Calculated properties

conversion of adsorbed CH3OH to adsorbed CH3O plus adsorbed hydrogen on Ru(0001) covered beforehand by 1.3 DMPD per nm², 1.59 nm² cell, dmpd: 2,4-dimethylpentadienyl; r2SCAN+rVV10//rev-vdW-DF2 (remark: the same calculation in rev-vdW-DF2 missed its lab check on clean surfaces' barriers; any barrier to entering the layer is left out); apparent activation barrier, referenced to the gas-phase reactant: -0.15 eV
gas-phase dissociation GeEt4 → GeEt3 + C2H5; CCSD(T)//ωB97X-D3(BJ) (remark: not checked against measurements); energy required to break the bond at T = 0 K: 3.34 eV
pristine p(2×2)-reconstructed Ge(100) with buckled dimers, surface Ge atom (bonded to 2 Ge, and to N of the adsorbate; 0.7 Å below the adsorbate-free surface's top heavy atom) beside reacted NH (inserted into a surface Ge-Ge bond), 0.78 nm⁻² coverage; HSE06 ΔSCF on r2SCAN+rVV10 geometries (remark: a 3p hole stands in for the 3d one; other products may be lower; less sure, as electrons probably drifted into a level that the hole pulls down); Ge 3d5/2 core ionization energy (relative to the vacuum level of the surface with no adsorbate, calibrated using one experimental peak): 34.47 eV; Ge 3d5/2 binding energy shift relative to the substrate peak: 0.65 eV
amorphous oxide of In and Ga in the atomic ratio 1:1, In atom (bonded to 6 O at 2.15 to 2.34 Å), quenched sample no. 6, free of defects; r2SCAN with semicore states (remark: such values missed their lab check, which had only other elements; a learned potential made the glass; the sign means little, as η is near 1); ¹¹⁵In quadrupolar coupling constant C_Q: -166 MHz
amorphous InGaZnO_x (In/Ga/Zn molar ratio 1/3/2), O atom (neighbours Ga at 1.85 Å (which has 4 O), Zn at 1.90 Å (4 O), Zn at 1.91 Å (4 O)), sample 6, generated by quenching, no defect introduced, smeared by 1 eV, energy axis anchored to the peak position measured for ZnO; r2SCAN with a full core hole (remark: not checked against measurements; a learned potential made the glass); X-ray absorption cross-section σ at O K-edge peak 1 of 4: 1.27 Mb; σ_abs at O K-edge peak 2 of 4: 0.71 Mb; O K-edge XANES intensity at the top of peak 3 of 4 (as a cross section): 0.41 Mb; absolute height of the 4th of 4 oxygen K-edge XAS peaks: 0.48 Mb
amorphous oxide of In and Zn in the atomic ratio 1:1, O atom (bonded to 1 In and 2 Zn at 1.88 to 2.09 Å), quenched sample no. 7, free of defects; LAK on r2SCAN geometries (remark: such values missed their lab check; a learned potential made the glass); ¹⁷O C_Q: 1.86 MHz
hydroxylated (101) face of α-cristobalite SiO2 with 4.9 OH nm⁻² present as single silanols, band of the Si-O stretch of O bonded to Si and Zn (mixed with the Zn-O stretch of O bonded to Si and Zn; one mode per cell) at the reacting site before the step Zn-O-H* + HfCl4 → Zn-O-HfCl3* + HCl (earlier: ZnMe2 binds at O-H and loses Me as CH4, then H2O replaces the grafted group's Me with OH, releasing CH4), lateral cell size 1.6 nm²; rev-vdW-DF2 (remark: not checked against measurements); infrared band strength per cell for out-of-plane polarisation: 180 km/mol
a Si dangling bond (backed by three O) with added OH near the interface of SiO2 on Si0.5Ge0.5(001) strained to Si, 3.2 Å into the amorphous SiO2 from interface 2; DFT-HSE06 (remark: one site in one model; shallow levels aren't counted; a lower structure may be missing); stable charge state q for E_F anywhere in the Si0.5Ge0.5 band gap: 0.00 e
HF-covered rutile SnO2(110) (0.8 HF/nm², initially bare), lateral cell area of 1.29 nm²; r2SCAN+rVV10 (remark: sensitive to the slab's thickness); total number of ruptured back bonds in the cell: 0
monoclinic gallia, platinum-for-gallium substitution, charge 0, spin 1/2, on the Ga site with 6 O at a mean 2.00 Å, about C1 symmetry, nucleus: Ga with 6 O at 1.93 to 2.13 Å, 3.13 Å from the atom with the most spin; DD-PBE0 on HSE06 geometries (remark: the isotropic part lacks core polarization); gallium-69 contact hyperfine constant: -16.6 MHz; anisotropic part (A∥ − a_iso)/2 of the ⁶⁹Ga hyperfine interaction: 0.22 MHz
reaction TaCp(CO)4(g) + 2 SiH4(g) → TaSi2(s) + 5/2 C2H4(g) + 4 CO(g) + 3/2 H2(g); optB88-vdW//rev-vdW-DF2 (remark: this method missed its lab check, putting depositions too far uphill); ΔE_rxn (electronic): 2.43 eV; free energy change of the reaction at 200 °C, 1 bar of each gas: -0.97 eV; free energy change of the reaction at 300 °C, 1 bar of each gas: -1.68 eV; free energy change of the reaction at 400 °C, 1 bar of each gas: -2.38 eV
gaseous RuF3(OH), name: trifluoro(hydroxo)ruthenium; G0W0@ωB97X-D3(BJ)//ωB97X-D3(BJ) (remark: not checked against measurements; a ground state's spin is unsure); BE of occupied level 7 (levels counted from the highest, degeneracies grouped): 13.9 eV; BE of occupied level 8 (levels counted from the highest, degeneracies grouped): 14.5 eV; BE of occupied level 9 (levels counted from the highest, degeneracies grouped): 14.5 eV; BE of occupied level 10 (levels counted from the highest, degeneracies grouped): 14.9 eV; BE of occupied level 11 (levels counted from the highest, degeneracies grouped): 15.2 eV; BE of occupied level 12 (levels counted from the highest, degeneracies grouped): 15.5 eV